{"formula": "orthorhombic SmCrB₄", "sg": "Pbam", "xc": "r²SCAN", "enthalpy of formation [eV per atom]": -0.64}
{"formula": "tetragonal La₂SbN", "sg": "P4/nmm", "xc": "r²SCAN+rVV10", "enthalpy of formation [eV per atom]": -1.61}
{"formula": "orthorhombic Ba₃In₄Ge₄", "sg": "Immm", "xc": "r²SCAN", "enthalpy of formation [eV per atom]": -0.46}
{"formula": "triclinic CoNi₇Si₈", "sg": "P-1", "xc": "r²SCAN", "enthalpy of formation [eV per atom]": -0.47}
{"formula": "W3Mo", "sg": "I4/mmm", "xc": "r²SCAN", "enthalpy of formation [eV per atom]": 0.00}
{"formula": "orthorhombic K₂CuP₂O₇", "sg": "Pnma", "xc": "r²SCAN+U", "enthalpy of formation [eV per atom]": -2.29}
{"formula": "trigonal CsHgUBr₆", "sg": "P-31c", "xc": "r²SCAN+U", "enthalpy of formation [eV per atom]": -1.39}
{"formula": "triclinic C₁₇H₉Cl₂NO₃Zn", "sg": "P-1", "xc": "r²SCAN+rVV10", "enthalpy of formation [eV per atom]": -0.25}
{"formula": "monoclinic Rb₂U₃Se₈", "sg": "C2/m", "xc": "r²SCAN+rVV10", "enthalpy of formation [eV per atom]": -1.41}
{"formula": "cubic Pr₃Ni₆Si₂", "sg": "Im-3m", "xc": "r²SCAN", "enthalpy of formation [eV per atom]": -0.48}
{"formula": "C20H22MnN12O4", "sg": "P-1", "xc": "r²SCAN+rVV10", "enthalpy of formation [eV per atom]": -0.18}
{"formula": "monoclinic KMnCmWO₆", "sg": "P2₁", "xc": "r²SCAN+U", "enthalpy of formation [eV per atom]": -2.62}
{"formula": "tetragonal Pt₉CuSb₂", "sg": "P4/mmm", "xc": "r²SCAN", "enthalpy of formation [eV per atom]": -0.18}
{"formula": "NiRh2InB", "sg": "P4/mmm", "xc": "r²SCAN", "enthalpy of formation [eV per atom]": -0.40}
{"formula": "K3AsSe3", "sg": "P213", "xc": "r²SCAN+rVV10", "enthalpy of formation [eV per atom]": -1.07}
{"formula": "Lu2PoO2", "sg": "I4/mmm", "xc": "r²SCAN", "enthalpy of formation [eV per atom]": -3.04}